First-principles data

* Cd2MgZnTe4 [P-42m, #111]: HSE06 (remark: doubtful: it includes the strain energy of another functional's geometry) mixing energy relative to CdZnTe2 and CdMgTe2 in the P-4m2 structure 2.145 meV per atom